DFT results

4H-SiC:In (P63mc, [In] = 1.3×10²¹ cm⁻³, 2.78% of C sites), periodically repeated neutral dopants, h site coordinated by 4 Si, r2SCAN lattice constants of the pristine host, site symmetry 3m, no SOC | r²SCAN (remark: not checked against measurements; another form is close in energy, and other methods may prefer it) | shift on doping of the lowest level into which the conduction band edge splits (minority spin): -0.003 eV | spectral weight of the lowest level into which the conduction band edge splits (minority spin): 77 % | shift on doping of the second-lowest level into which the conduction band edge splits (minority spin): 0.172 eV | spectral weight of the second-lowest level into which the conduction band edge splits (minority spin): 10 %
4H-SiC (P63mc) with Ge on 2.78% of the C sites (1.3×10²¹ cm⁻³), periodic array of neutral dopants, site beside 4 Si (quasi-cubic), at the undoped r2SCAN lattice, site symmetry 3m, no spin-orbit coupling | r²SCAN (remark: not checked against measurements; another form is close in energy, and other methods may prefer it) | shift on doping of the lowest level into which the conduction band edge splits: 0.001 eV | spectral weight of the lowest level into which the conduction band edge splits: 84 % | shift on doping of the second-lowest level into which the conduction band edge splits: 0.119 eV | spectral weight of the second-lowest level into which the conduction band edge splits: 13 %
N-doped GaAs (F-43m, 6.9×10²⁰ cm⁻³, 3.12% of As sites substituted), periodically doped with neutral impurities, r2SCAN cell parameters from before doping, excluding SOC | LAK on r²SCAN geometries (remark: not checked against measurements; the conduction band edge is ill-defined) | shift on doping of the lowest level into which the conduction band edge splits: -0.666 eV | spectral weight of the lowest level into which the conduction band edge splits: 49 % | shift on doping of the second-lowest level into which the conduction band edge splits: 0.198 eV | spectral weight of the second-lowest level into which the conduction band edge splits: 41 %
bismuth-doped germanium (Fd-3m) with a substitutional dopant concentration of 3.4×10²⁰ cm⁻³ (0.781 at.%), neutral dopants on a regular lattice, r2SCAN cell of the dopant-free crystal, SOC off, L valley used for the CBM | HSE06 on r²SCAN geometries (remark: not checked against measurements) | shift on doping of the lowest level into which the conduction band edge splits: -0.171 eV | spectral weight of the lowest level into which the conduction band edge splits: 19 % | shift on doping of the second-lowest level into which the conduction band edge splits: -0.032 eV | spectral weight of the second-lowest level into which the conduction band edge splits: 75 %
Te-doped GaN (P63mc, 6.25% of N sites substituted, 2.7×10²¹ cm⁻³), periodically doped with neutral impurities, r2SCAN cell parameters from before doping, excluding SOC | HSE06 on r²SCAN geometries (remark: not checked against measurements; its carriers are neither clearly free nor bound; the conduction band edge is ill-defined) | shift on doping of the lowest level into which the conduction band edge splits: -0.955 eV | spectral weight of the lowest level into which the conduction band edge splits: 50 % | shift on doping of the second-lowest level into which the conduction band edge splits: 0.933 eV | spectral weight of the second-lowest level into which the conduction band edge splits: 36 %
4H-SiC:B (P63mc, [B] = 3.0×10²¹ cm⁻³, 6.25% of C sites), periodic supercell, dopant charge state q = 0, k site next to 4 Si, undoped r2SCAN cell parameters, site point group 3m, SOC not included | TASK on r²SCAN geometries (remark: not checked against measurements; another form is close in energy, and other methods may prefer it; its carriers are neither clearly free nor bound) | shift on doping of the lowest level into which the conduction band edge splits (minority spin): 0.034 eV | spectral weight of the lowest level into which the conduction band edge splits (minority spin): 57 % | shift on doping of the second-lowest level into which the conduction band edge splits (minority spin): 0.367 eV | spectral weight of the second-lowest level into which the conduction band edge splits (minority spin): 34 %
SiGe (F-43m) with Tl on 3.12% of the Si sites (7.3×10²⁰ cm⁻³), ordered alloy, periodic array of neutral dopants, at the undoped r2SCAN lattice, no spin-orbit coupling | LAK on r²SCAN geometries (remark: not checked against measurements) | shift on doping of the lowest level into which the conduction band edge splits: 0.040 eV | spectral weight of the lowest level into which the conduction band edge splits: 89 % | shift on doping of the second-lowest level into which the conduction band edge splits: 0.169 eV | spectral weight of the second-lowest level into which the conduction band edge splits: 8 %
3C-SiC (F-43m) at a substitutional N doping level of 7.6×10²⁰/cm³ (1.56% of C sites), periodically doped with neutral impurities, r2SCAN cell parameters from before doping, excluding SOC | LAK on r²SCAN geometries (remark: not checked against measurements) | shift on doping of the lowest level into which the conduction band edge splits: -0.145 eV | spectral weight of the lowest level into which the conduction band edge splits: 33 % | shift on doping of the second-lowest level into which the conduction band edge splits: -0.017 eV | spectral weight of the second-lowest level into which the conduction band edge splits: 67 %
4H-SiC:In (P63mc, [In] = 3.0×10²¹ cm⁻³, 6.25% of Si sites), periodically repeated neutral dopants, h site coordinated by 4 C, r2SCAN lattice constants of the pristine host, site symmetry 3m, no SOC | HSE06 on r²SCAN geometries (remark: not checked against measurements; another form is close in energy, and other methods may prefer it; its carriers are neither clearly free nor bound) | shift on doping of the lowest level into which the conduction band edge splits (minority spin): -0.046 eV | spectral weight of the lowest level into which the conduction band edge splits (minority spin): 22 % | shift on doping of the second-lowest level into which the conduction band edge splits (minority spin): 0.127 eV | spectral weight of the second-lowest level into which the conduction band edge splits (minority spin): 30 % | shift on doping of the third-lowest level into which the conduction band edge splits (minority spin): 0.407 eV | spectral weight of the third-lowest level into which the conduction band edge splits (minority spin): 30 %
B-substituted 4H-SiC (P63mc, dopant concentration 7.6×10²⁰ cm⁻³, 1.56% of C positions), periodic supercell, dopant charge state q = 0, k site next to 4 Si, undoped r2SCAN cell parameters, site point group 3m, SOC not included | r²SCAN (remark: not checked against measurements; another form is close in energy, and other methods may prefer it; its carriers are neither clearly free nor bound) | shift on doping of the lowest level into which the conduction band edge splits (minority spin): 0.021 eV | spectral weight of the lowest level into which the conduction band edge splits (minority spin): 64 % | shift on doping of the second-lowest level into which the conduction band edge splits (minority spin): 0.089 eV | spectral weight of the second-lowest level into which the conduction band edge splits (minority spin): 30 %
Si-doped InP (F-43m, 3.1×10²⁰ cm⁻³, 1.56% of In sites substituted), without spin-orbit coupling, r2SCAN+rVV10 cell size and shape kept as before doping, periodically spaced neutral dopants | LAK on r²SCAN geometries (remark: not checked against measurements) | shift on doping of the lowest level into which the conduction band edge splits: -0.093 eV | spectral weight of the lowest level into which the conduction band edge splits: 90 % | shift on doping of the second-lowest level into which the conduction band edge splits: 0.436 eV | spectral weight of the second-lowest level into which the conduction band edge splits: 8 %
Si-doped GaAs (F-43m, 8.1×10²⁰ cm⁻³, 3.7% of Ga sites substituted), periodically doped with neutral impurities, r2SCAN cell parameters from before doping, excluding SOC | HSE06 on r²SCAN geometries (remark: not checked against measurements) | shift on doping of the lowest level into which the conduction band edge splits: -0.223 eV | spectral weight of the lowest level into which the conduction band edge splits: 78 % | shift on doping of the second-lowest level into which the conduction band edge splits: 0.272 eV | spectral weight of the second-lowest level into which the conduction band edge splits: 21 %
Cl-doped 2H-WS2 (P63/mmc) with 1.56% of S sites substituted (5.7×10²⁰ cm⁻³), neutral dopants periodically arranged in the layered bulk, cell fixed to the undoped r2SCAN+rVV10 one, spin-orbit interaction omitted | LAK on r²SCAN+rVV10 geometries (remark: not checked against measurements; its carriers are neither clearly free nor bound; the conduction band edge is ill-defined) | shift on doping of the lowest level into which the conduction band edge splits (majority spin): -0.218 eV | spectral weight of the lowest level into which the conduction band edge splits (majority spin): 20 % | shift on doping of the second-lowest level into which the conduction band edge splits (majority spin): -0.094 eV | spectral weight of the second-lowest level into which the conduction band edge splits (majority spin): 34 % | shift on doping of the third-lowest level into which the conduction band edge splits (majority spin): -0.053 eV | spectral weight of the third-lowest level into which the conduction band edge splits (majority spin): 22 %
Cl-doped 2H-WS2 (P63/mmc) with 1% of S sites substituted (3.7×10²⁰ cm⁻³), neutral dopants periodically arranged in the layered bulk, cell fixed to the undoped r2SCAN+rVV10 one, spin-orbit interaction omitted | TASK on r²SCAN+rVV10 geometries (remark: not checked against measurements; its carriers are neither clearly free nor bound; the conduction band edge is ill-defined) | shift on doping of the lowest level into which the conduction band edge splits (majority spin): -0.135 eV | spectral weight of the lowest level into which the conduction band edge splits (majority spin): 48 % | shift on doping of the second-lowest level into which the conduction band edge splits (majority spin): 0.030 eV | spectral weight of the second-lowest level into which the conduction band edge splits (majority spin): 44 %
diamond (Fd-3m) with 1.56% of the C atoms replaced by N (2.8×10²¹ cm⁻³), periodically repeated neutral impurity with 3m point symmetry, at the pure host's r2SCAN lattice constants, SOC not included | TASK on r²SCAN geometries (remark: not checked against measurements) | shift on doping of the lowest level into which the conduction band edge splits (minority spin): -0.442 eV | spectral weight of the lowest level into which the conduction band edge splits (minority spin): 32 % | shift on doping of the second-lowest level into which the conduction band edge splits (minority spin): -0.084 eV | spectral weight of the second-lowest level into which the conduction band edge splits (minority spin): 48 % | shift on doping of the third-lowest level into which the conduction band edge splits (minority spin): 0.505 eV | spectral weight of the third-lowest level into which the conduction band edge splits (minority spin): 14 %
bulk GaAs (F-43m) in which C substitutes for 6.25% of the Ga (N_C = 1.4×10²¹ cm⁻³), periodically doped with neutral impurities, r2SCAN cell parameters from before doping, excluding SOC | TASK on r²SCAN geometries (remark: not checked against measurements; its carriers are neither clearly free nor bound; the conduction band edge is ill-defined) | shift on doping of the lowest level into which the conduction band edge splits (majority spin): -1.018 eV | spectral weight of the lowest level into which the conduction band edge splits (majority spin): 51 % | shift on doping of the second-lowest level into which the conduction band edge splits (majority spin): 0.703 eV | spectral weight of the second-lowest level into which the conduction band edge splits (majority spin): 43 %
4H-SiC:P (P63mc, [P] = 1.0×10²¹ cm⁻³, 2.08% of C sites), periodically repeated neutral dopants, h site coordinated by 4 Si, r2SCAN lattice constants of the pristine host, site symmetry 3m, no SOC | r²SCAN (remark: not checked against measurements; another form is close in energy, and other methods may prefer it) | shift on doping of the lowest level into which the conduction band edge splits: -0.258 eV | spectral weight of the lowest level into which the conduction band edge splits: 28 % | shift on doping of the second-lowest level into which the conduction band edge splits: -0.033 eV | spectral weight of the second-lowest level into which the conduction band edge splits: 71 %
Ge (Fd-3m) substitutionally doped with 1.4×10²¹ cm⁻³ Si (3.12 at.%), neutral dopants on a regular lattice, r2SCAN cell of the dopant-free crystal, SOC off, L valley used for the CBM | LAK on r²SCAN geometries (remark: not checked against measurements) | shift on doping of the lowest level into which the conduction band edge splits: -0.019 eV | spectral weight of the lowest level into which the conduction band edge splits: 74 % | shift on doping of the second-lowest level into which the conduction band edge splits: 0.086 eV | spectral weight of the second-lowest level into which the conduction band edge splits: 25 %
4H-SiC (P63mc) with P on 6.25% of the C sites (3.0×10²¹ cm⁻³), periodic array of neutral dopants, site beside 4 Si (hexagonal), at the undoped r2SCAN lattice, site symmetry 3m, no spin-orbit coupling | HSE06 on r²SCAN geometries (remark: not checked against measurements; another form is close in energy, and other methods may prefer it; its carriers are neither clearly free nor bound; the conduction band edge is ill-defined) | shift on doping of the lowest level into which the conduction band edge splits: -1.495 eV | spectral weight of the lowest level into which the conduction band edge splits: 17 % | shift on doping of the second-lowest level into which the conduction band edge splits: -0.160 eV | spectral weight of the second-lowest level into which the conduction band edge splits: 14 % | shift on doping of the third-lowest level into which the conduction band edge splits: -0.060 eV | spectral weight of the third-lowest level into which the conduction band edge splits: 47 %
4H-SiC:B (P63mc, [B] = 1.0×10²¹ cm⁻³, 2.08% of C sites), periodic supercell, dopant charge state q = 0, k site next to 4 Si, undoped r2SCAN cell parameters, site point group 3m, SOC not included | TASK on r²SCAN geometries (remark: not checked against measurements; another form is close in energy, and other methods may prefer it) | shift on doping of the lowest level into which the conduction band edge splits (minority spin): 0.029 eV | spectral weight of the lowest level into which the conduction band edge splits (minority spin): 65 % | shift on doping of the second-lowest level into which the conduction band edge splits (minority spin): 0.131 eV | spectral weight of the second-lowest level into which the conduction band edge splits (minority spin): 29 %
Bi-substituted 4H-SiC (P63mc, dopant concentration 7.6×10²⁰ cm⁻³, 1.56% of Si positions), periodic supercell, dopant charge state q = 0, k site next to 4 C, undoped r2SCAN cell parameters, site point group 3m, SOC not included | HSE06 on r²SCAN geometries (remark: not checked against measurements; another form is close in energy, and other methods may prefer it) | shift on doping of the lowest level into which the conduction band edge splits (minority spin): -0.261 eV | spectral weight of the lowest level into which the conduction band edge splits (minority spin): 14 % | shift on doping of the second-lowest level into which the conduction band edge splits (minority spin): -0.038 eV | spectral weight of the second-lowest level into which the conduction band edge splits (minority spin): 66 % | shift on doping of the third-lowest level into which the conduction band edge splits (minority spin): 0.061 eV | spectral weight of the third-lowest level into which the conduction band edge splits (minority spin): 16 %
Ge (Fd-3m) substitutionally doped with 1.4×10²¹ cm⁻³ C (3.12 at.%), neutral dopants on a regular lattice, r2SCAN cell of the dopant-free crystal, SOC off, L valley used for the CBM | r²SCAN (remark: not checked against measurements; the doped cell is a semimetal) | shift on doping of the lowest level into which the conduction band edge splits: -0.475 eV | spectral weight of the lowest level into which the conduction band edge splits: 22 % | shift on doping of the second-lowest level into which the conduction band edge splits: -0.068 eV | spectral weight of the second-lowest level into which the conduction band edge splits: 69 %
2H-MoSe2:Cl (P63/mmc, 6.25% Se-site substitution, [Cl] = 2.0×10²¹ cm⁻³), neutral dopants periodically arranged in the layered bulk, cell fixed to the undoped r2SCAN+rVV10 one, spin-orbit interaction omitted | TASK on r²SCAN+rVV10 geometries (remark: not checked against measurements; its carriers are neither clearly free nor bound; the conduction band edge is ill-defined) | shift on doping of the lowest level into which the conduction band edge splits (majority spin): -0.619 eV | spectral weight of the lowest level into which the conduction band edge splits (majority spin): 13 % | shift on doping of the second-lowest level into which the conduction band edge splits (majority spin): -0.163 eV | spectral weight of the second-lowest level into which the conduction band edge splits (majority spin): 53 % | shift on doping of the third-lowest level into which the conduction band edge splits (majority spin): 0.066 eV | spectral weight of the third-lowest level into which the conduction band edge splits (majority spin): 13 %
4H-SiC:Bi (P63mc, [Bi] = 1.3×10²¹ cm⁻³, 2.78% of Si sites), periodic supercell, dopant charge state q = 0, k site next to 4 C, undoped r2SCAN cell parameters, site point group 3m, SOC not included | HSE06 on r²SCAN geometries (remark: not checked against measurements; another form is close in energy, and other methods may prefer it; its carriers are neither clearly free nor bound) | shift on doping of the lowest level into which the conduction band edge splits: -0.316 eV | spectral weight of the lowest level into which the conduction band edge splits: 45 % | shift on doping of the second-lowest level into which the conduction band edge splits: -0.031 eV | spectral weight of the second-lowest level into which the conduction band edge splits: 45 %
aluminum-doped germanium (Fd-3m) with a substitutional dopant concentration of 3.4×10²⁰ cm⁻³ (0.781 at.%), neutral dopants on a regular lattice, r2SCAN cell of the dopant-free crystal, SOC off, L valley used for the CBM | r²SCAN (remark: not checked against measurements) | shift on doping of the lowest level into which the conduction band edge splits: 0.017 eV | spectral weight of the lowest level into which the conduction band edge splits: 75 % | shift on doping of the second-lowest level into which the conduction band edge splits: 0.089 eV | spectral weight of the second-lowest level into which the conduction band edge splits: 19 %
rhombohedral InGaZnO4 (R3m) with B substituting for 25% of the Ga (3.1×10²¹ dopants per cm³), crystal with Ga and Zn in separate layers, periodic array of neutral dopants, at the undoped r2SCAN lattice, site symmetry 3m, no spin-orbit coupling | TASK on r²SCAN geometries (remark: not checked against measurements) | shift on doping of the lowest level into which the conduction band edge splits: -0.133 eV | spectral weight of the lowest level into which the conduction band edge splits: 79 % | shift on doping of the second-lowest level into which the conduction band edge splits: 2.380 eV | spectral weight of the second-lowest level into which the conduction band edge splits: 9 %
nitrogen-doped germanium (Fd-3m) with a substitutional dopant concentration of 6.8×10²⁰ cm⁻³ (1.56 at.%), neutral dopants on a regular lattice, r2SCAN cell of the dopant-free crystal, SOC off, L valley used for the CBM | TASK on r²SCAN geometries (remark: not checked against measurements; the conduction band edge is ill-defined) | shift on doping of the lowest level into which the conduction band edge splits: -1.281 eV | spectral weight of the lowest level into which the conduction band edge splits: 8 % | shift on doping of the second-lowest level into which the conduction band edge splits: -0.071 eV | spectral weight of the second-lowest level into which the conduction band edge splits: 68 % | shift on doping of the third-lowest level into which the conduction band edge splits: 0.000 eV | spectral weight of the third-lowest level into which the conduction band edge splits: 11 %
Si-doped InP (F-43m, 6.1×10²⁰ cm⁻³, 3.12% of In sites substituted), without spin-orbit coupling, r2SCAN+rVV10 cell size and shape kept as before doping, periodically spaced neutral dopants | r²SCAN (remark: not checked against measurements) | shift on doping of the lowest level into which the conduction band edge splits: -0.131 eV | spectral weight of the lowest level into which the conduction band edge splits: 91 % | shift on doping of the second-lowest level into which the conduction band edge splits: 0.534 eV | spectral weight of the second-lowest level into which the conduction band edge splits: 7 %